Simulation summary

- Al2B6N5P3 (P3m1): HSE calculated width of the largest electronic gap close to EF 0.858 eV, calculated energy gap between occupied and unoccupied states 0.858 eV
- Zr2TiGa2 (P4/mbm), (100) surface, 7.0 Å film: r²SCAN mean distance to the closest neighbouring atom 2.686 angstrom, slab thickness d between the centres of the outermost atoms 5.600 angstrom, smallest interatomic separation 2.581 angstrom
- double perovskite Ba2MoNiO6, neutral molybdenum antisite on the nickel site, 40-atom cell, from the pure elements: optPBE-vdW (remark: not the ground state; doubtful: it includes the strain energy of another functional's geometry) energy of formation -1.82 eV
- GaAl5N6 (P3m1), substitutional carbon impurity at the nitrogen site (site 5 of 6), 16.7% C: HSE (remark: doubtful) calculated width of the largest electronic gap close to EF 2.711 eV, total spin magnetic moment of the cell 0.121 μ_B, max. atomic spin moment ms 0.067 μ_B
- Ga3Al5P4As4 (R3m), neutral P vacancy (site 3 of 4), 48-atom cell, from the pure elements: HSE (remark: doubtful: it includes the strain energy of another functional's geometry) energy of formation 4.01 eV
- Rb10CuAuO4Te2 (I4/mmm): MACE-MPA-0 (machine-learned potential) volume per atom 34.0 Å³/atom
- La6IrP2Se3 (P-1), neutral native lanthanum interstitial, 36-atom cell, from the pure elements: PET-OMat-S (machine-learned potential) energy of formation 3.46 eV
- Zr4CuAs (P4/mcc): MACE-MPA-0 (machine-learned potential) (remark: without LO-TO splitting) maximum zone-center phonon frequency (no LO-TO splitting) 201 cm-1
- Ti2Co4Al3 (P-3m1), substitutional tin impurity at the aluminum site (14-fold site), 1 in 12: HSE (remark: doubtful) ΔE_sub 1.08 eV
- TiIr2Ga (I4/mmm), (100) surface, 6.1 Å film: GGA-PBEsol specific surface energy 2.71 J/m2
- YScIr (P31m), substitutional hafnium impurity at the yttrium site, 1 in 9: r2SCAN+SOC DOS within ~0.4 eV of EF 0.875 states/eV per atom
- NiAs-type BaO, substitutional tungsten impurity at the barium site, 1 in 18: GGA-PBEsol (remark: doubtful: the moment doesn't fit the electron count, so bands are partly filled on this k-mesh) total spin magnetic moment of the cell 2.5 μ_B, max. atomic spin moment ms 0.713 μ_B